Fe2ScV (P4/mmm, No. 123) / vdW-DF3-opt2 / volume per atom: 12.9 Å³/atom